According to r2SCAN, the Ir self-interstitial atom diffusing along the Σ5 (310) symmetric [001] tilt grain boundary in IrAl with the CsCl structure (remark: not checked against measurements) has a segregation energy from the same defect in bulk IrAl (negative if bound) of -7.78 eV.